Crystal & Symmetry & Case & Functional & Result \\
\hline
tetragonal CdF$_{2}$I$_{2}$K$_{2}$ & No. 139 & (001) surface plane & band alignment (HSE06, as a correction to r2SCAN+rVV10) & minimum band offset relative to CdTe (HSE06) 0.96 eV; E$_{CBM}$ − E$_{CBM}$(CdTe) at the HSE06 level 0.96 eV; E$_{v}$(CdTe) − E$_{v}$ at the HSE06 level 1.22 eV \\
monoclinic Br$_{6}$Sn$_{2}$Sr & No. 12 & (201) surface plane & band alignment (HSE06, as a correction to r2SCAN+rVV10) & minimum band offset relative to CdTe (HSE06) 0.45 eV; HSE06 conduction band offset relative to CdTe for the most stable surface 0.45 eV; HSE06 valence band offset (hole barrier) from CdTe at the most stable surface 1.45 eV \\